DFT results

Within PET-OMat-S (machine-learned potential), Mn₂OSe in I-42d (constrained to the Cd₂OSe lattice) is found to have a minimum optical phonon frequency ω_min at the Γ point (imaginary modes negative) of 83.62 cm-1.
AgCuSn₂ in P4/mmm was studied in GGA-PBEsol, where its atomic volume equals 19.5 Å3/atom.
Within GGA-PBEsol, Ag₂CdSiSe₄ in I-42m (-0.5% axial strain in the [001] direction) is found to have an atomic volume of 24.9 Å3/atom.
Nb2ZnC in P63/mmc (+1% biaxial strain in the (10-10) plane) was studied in r²SCAN+rVV10, where its near-Fermi-level density of states (DOS, window half-width ≈ 0.2 eV) equals 0.324 states/eV per atom, its total energy per atom referenced to zero strain equals 2.413 meV/atom and its average in-plane stress (σxx + σyy)/2 (tensile > 0) equals 2.889 GPa.
Within PET-OMat-S (machine-learned potential), Ta₂V in P4/nmm is found to have an atomic volume of 16.8 Å3/atom.
barium orthothiosilicate in Ama2 was studied in HSE, where its formation enthalpy equals -1.76 eV atom⁻¹.
Within PET-MAD-S 1.6+D3(BJ) (machine-learned potential), InAl₃Sb₂As₂ in Cm ((010) in-plane biaxial strain of +0.8%) is found to have a total energy per atom referenced to zero strain of 1.250 meV/atom and an average in-plane stress (σxx + σyy)/2 (tensile > 0) of 0.911 GPa.
Al4NAs3 in Amm2 (+2% biaxial strain in the (010) plane) was studied in GGA-PBEsol, where its atomic volume equals 19.6 Å3/atom.
Ag₂CuAl in Imm2 (constrained to the Ag₂CuIn lattice) was studied in GGA-PBEsol, where its near-Fermi-level density of states (DOS, window half-width ≈ 0.2 eV) equals 0.320 states/eV per atom, its average vF equals 10.67 10⁵ m/s, its Drude plasma energy ħω_p averaged over directions equals 8.258 eV and its mean ρ0 × λ over crystal directions equals 8.487 10⁻¹⁶ Ω m².
Within PET-OMat-S (machine-learned potential), K₂Li₂ZrSe₄ in C2/m is found to have an atomic volume of 24.9 Å3/atom.
Within GGA-PBEsol, BaSr3Br4I4 in I4mm is found to have a formation enthalpy of -2.12 eV atom⁻¹.
Within HSE03, Zn4AsPN6 in Cm (+2% biaxial strain in the (010) plane, other dimensions held) is found to have a theoretical smallest direct gap of 3.384 eV.
LiO₂Cl in Cmcm (at 1 gigapascals) was studied in HSE06+D3, where its maximum first-shell O–neighbour separation r_max equals 1.542 Å and its dilatation ΔV/V equals -4.716 %.
MgSnZn₂Te₄ in I-4 was studied in BEEF-vdW, where its effective mass of electrons equals 0.33 m_0.
Hf3TiC4 in Pm-3m was studied in LDA, where its near-Fermi-level density of states (DOS, window half-width ≈ 0.2 eV) equals 0.133 states/eV per atom.
Hg₃ZnSe₂Te₂ in Pmm2 was studied in r²SCAN (remark: without LO-TO splitting), where its highest phonon wavenumber at q = 0 (without LO–TO splitting) equals 179 cm-1.